{"compound": "LaY2NC2", "space_group": "P-3m1", "system": "+2% biaxial strain in the (0001) plane, other dimensions held", "method": "PET-OMAD-S (machine-learned potential)", "strain-induced change in total energy [meV/atom]": 11.88, "average in-plane normal stress (+ tensile, − compressive) [GPa]": 5.480}
{"compound": "intermetallic MgPdZn", "space_group": "Amm2", "method": "r²SCAN", "volume per atom [Å3/atom]": 15.3}